DFT results

* cubic Cs2CuAmCl6 (Fm-3m): r2SCAN+rVV10 DOS at EF with SOC 0.37 per eV per atom
* YZrIn2 (Pmmm): DFT (r2SCAN) bulk resistivity times mean free path along the axis where the product is largest 32.9 ×10⁻¹⁶ Ω m²
* trigonal LiPbPuCl6 (P-31c): r2SCAN+rVV10 dNN(Li–Cl) 2.56 Å, dNN(Pu–Cl) 2.72 Å, dNN(Pb–Cl) 2.89 Å
* orthorhombic ZrNb2Sb (Cmcm): DFT (r2SCAN) (remark: metallic, and in good metals electrons carry most of the heat) bulk/shear modulus ratio 2.82, longitudinal sound velocity vL 5.12 km s⁻¹, transverse sound velocity 2.51 km s⁻¹, mean acoustic wave velocity 2.82 km s⁻¹, Debye temperature TD 308 K, minimum lattice contribution to the thermal conductivity 0.76 W/m-K
* Co2FeGa (P4/mmm): DFT (r2SCAN) ε1 at 633 nm 11, imaginary part of the relative permittivity at 633 nm 31
* orthorhombic BaLaAuSe3 (Cmcm): r2SCAN+rVV10 effective electron mass in the a direction 0.53 m₀, conduction-band effective mass along c 1.2 m₀, electron effective mass me* along the b direction 1.6 m₀
* Fe3Ni6Ga (P21/m): DFT (r2SCAN) magnetization 1.27 T, spin polarization P at the Fermi energy -48 %
* tetragonal LiAgInF6 (P42nm): DFT (r2SCAN) magnetic moment 0.00 μB per atom
* Ni2P (P-62m): DFT (r2SCAN) modulus of elasticity in shear 42.5 GPa, Young modulus 119 GPa, Poisson's ratio ν 0.40, crystal density 7.54 g/cm^3, bulk modulus of elasticity 208 GPa, Ranganathan–Ostoja-Starzewski anisotropy index 0.24 [lab value: density 7.33 g/cm³ (hexagonal)]
* monoclinic Sc3Zr2NbN6 (C2/m): DFT (r2SCAN) modulus of elasticity in shear 170 GPa, Young modulus 414 GPa, Poisson's ratio ν 0.22, crystal density 5.98 g/cm^3, bulk modulus of elasticity 246 GPa, Ranganathan–Ostoja-Starzewski anisotropy index 0.07
* monoclinic Ni4Co2PdSe12 (C2/m): r2SCAN+rVV10 Ni 3d PDOS per atom integrated over occupied states 8.6, occupied Ni 3d band centre relative to EF -2.72 eV, Co 3d PDOS per atom integrated over occupied states 7.7, occupied Co 3d band centre relative to EF -1.85 eV, Pd 4d PDOS per atom integrated over occupied states 9.0, occupied Pd 4d band centre relative to EF -3.15 eV
* monoclinic Sn2PoSe6 (C2/m): hybrid DFT (HSE06) computed VBM–CBM gap 1.07 eV
* monoclinic Ca2ZnWO6 (C2/m): DFT (r2SCAN) average Ca Bader charge 1.62 e, average Zn Bader charge 1.41 e, average W Bader charge 3.12 e, average O Bader charge -1.30 e
* PdAu4In (C2/m): DFT (r2SCAN) electronic density of states at the Fermi level N(EF) 0.30 per eV per atom
* cubic Sr3BiI3 (Pm-3m): r2SCAN+rVV10 average Sr Bader charge 1.48 e, average Bi Bader charge -1.95 e, average I Bader charge -0.83 e
* monoclinic Na4OsN3 (Cc): DFT (r2SCAN) heat of formation -0.22 eV/atom